Formula; Symmetry; Method; Formation energy [eV per atom]
VBrF; I41md; r2SCAN+U; -1.9